K3Nb3O6(BO3)2 (space group P31m) by DFT-HSE06 → theoretical energy band gap 3.92 eV
Ba$_{3}$Bi$_{4}$ (space group No. 198) by r2SCAN+rVV10 → enthalpy of formation -0.92 eV/atom
Sr$_{8}$As$_{5}$Br (space group No. 82) by DFT-HSE06 → smallest vertical energy difference, up to 5 eV, between the electron band and the next band near the conduction band edge in HSE06 0.35 eV, HSE06 density-of-states mass max(m$_{de}$, m$_{dh}$) 0.65 mₑ
MgSi$_{8}$C$_{8}$ (space group No. 166) by DFT-HSE06 → theoretical minimum direct energy gap 4.47 eV, calculated density 3.19 g cm⁻³, energy relative to competing phases 36 meV/atom
Sc5O6 (space group C2/m) by DFT-r2SCAN → net spin moment 0.00 μB/atom
Ag$_{2}$MgF$_{8}$ (space group No. 14), wavelength: 193 by HSE06 with independent particles → optical absorption coefficient at 193 nm (HSE06 bands) 96.99 per μm, HSE06 high-frequency dielectric constant in the independent-particle approximation 2.90, V$_{d}$ (HSE06 bands) 16.3
Pd$_{6}$HfO$_{8}$ (space group No. 225) by DFT-r2SCAN → net spin moment 0.00 μB/atom
VFe$_{3}$ (space group No. 225), (210) slab by DFT-r2SCAN → work function 4.15 eV
CuIn2S4 (space group Fd-3m), spin-orbit: if heavy by anisotropic Eliashberg theory in r2SCAN → anisotropic Eliashberg Tc with the r2SCAN functional (incl. SOC correction, if any) 0.0 K
Ba$_{8}$PtHf$_{7}$O$_{24}$ (space group No. 164), (10-12) slab by DFT-r2SCAN → surface energy σ 1.13 J/m²
ZrCuSiAs-type LaMnAsO (space group No. 129), temperature: 300 by Boltzmann equation in r2SCAN → average frequency-normalised phonon broadening at 300 K at the r2SCAN level 1.1 %, fraction of the phonon thermal conductivity carried by interband tunneling at 300 K (r2SCAN BTE) 0.83 %
Sc$_{2}$Zr$_{3}$Te$_{6}$ (space group No. 162) by linear response in LDA → max. Stoner factor 0.54
Hf$_{2}$Co$_{2}$SnSb (space group No. 115) by DFT-r2SCAN (remark: the magnetic order is undecided) → max. atomic moment 0.47 Bohr magnetons, J$_{s}$ 0.00 T, abs((N_↑ − N_↓)/(N_↑ + N_↓)) at E$_{F}$ 0.00 %, magnetic energy difference ΔE = E$_{other}$ − E$_{FM}$ (lowest-energy other order) -4 meV per magnetic atom
LiY$_{2}$Mg$_{2}$AlB$_{12}$ (space group No. 26), (110) slab by DFT-r2SCAN → surface energy σ 2.05 J/m²
HfTi$_{2}$B$_{6}$ (space group No. 191) by r2SCAN+rVV10 → calculated density 6.97 g cm⁻³, energy relative to competing phases 23 meV/atom, cohesive energy (E$_{coh}$) 7.13 eV/atom, density of states at the Fermi level 0.11 per eV per atom
Ba$_{2}$TiNbO$_{6}$ (space group No. 225) by DFT-r2SCAN → enthalpy of formation -3.29 eV/atom